When MnPt$_2$Te$_6$ in C2/m is calculated with r²SCAN+rVV10, the volume per atom is 27.1 Å^3/atom.
We ran r²SCAN+rVV10 with HSE06 band edges on Cr on Ti's site in Ba2TiS4 in P21/m (in the growth that favours it most) and found that its defect formation enthalpy with the Fermi energy at midgap is 0.33 eV.
We ran r²SCAN+U on a (110)-oriented surface of α-nickel molybdate (top layer a half-occupied layer of O, then Mo) and found that its O surface-atom displacement along the outward normal, referenced to the slab center is 0.04 Å.
When the Au_Cr + Cr_Au antisite pair in CrAu$_4$ in I4/m (charge: 0) is calculated with r2SCAN, the antisite pair formation energy (nearby sites) is 0.30 eV.
When the (001) surface of BaMgGe in P4/nmm (ending in Ba over Ge) is calculated with r2SCAN, the mean tensile surface stress (τ$_{11}$ + τ$_{22}$)/2 is 0.9 N/m.
We ran r²SCAN+rVV10 on barium hypophosphite (Ba(H$_2$PO$_2$)$_2$) in Ccce and found that its layer thickness z$_{max}$ − z$_{min}$ from atomic coordinates is 6.25 Å, its bulk layer spacing d is 7.53 Å and its closest atomic contact between neighboring layers is 2.08 Å.
When the point defect Fe$_{Sc}$ in CaAgScS$_3$ in P2$_1$/m is calculated with r²SCAN with HSE06 band edges, the E$_{ZPL}$ (electron capture, initial charge 0) is 1.01 eV, the d$_{FC}$ (electron capture, initial charge state 0) is 0.41 eV, the average phonon energy for electron capture in charge state 0 is 29 meV, the Huang–Rhys factor S (lower bound, electron capture, q = 0) is 14.1, the configuration-coordinate crossing-point barrier for electron capture by the 0 charge state is 0.22 eV and the free-to-bound emission peak (radiative electron capture, initial q = 0) is 0.60 eV.
We ran r²SCAN with HSE06 band edges on the point defect Fe$_{Zn}$ in 6H-zinc sulfide (Wyckoff position 2b at (1/3, 2/3, 0.83), growth conditions that minimize the defect formation energy) (remark: further charges may be stable) and found that its defect formation enthalpy with the Fermi energy at midgap is 0.26 eV.
When a (010)-oriented surface of LiCaGaN$_2$ in P2$_1$/c (top layer CaGaN, then LiN, from the bulk band edges) is calculated with r2SCAN, the CBM depth below vacuum is 1.12 eV.
We ran r²SCAN with HSE06 band edges on marcasite-type FeSe2 in Pnnm and found that its p-type pinning level above the valence band edge is -0.07 eV and its n-type pinning energy below the conduction band minimum is 0.32 eV.
When Zr on Nd's site in Sr2NdTaO6 in P21/c (in the growth that favours it most) is calculated with r²SCAN with HSE06 band edges (remark: further charges may be stable), the ΔE$_f$(q = +1) with the Fermi energy at the VBM is -3.83 eV, the ΔE$_f$(q = -1) with the Fermi energy at the VBM is 6.37 eV and the ΔE$_f$(q = -2) with the Fermi energy at the VBM is 12.29 eV.
We ran r2SCAN on a (010)-oriented surface of Cs$_2$Li$_3$GaO$_4$ in Ibam (top layer Li, then Cs) and found that its E$_{surf}$ is 0.66 J m-2.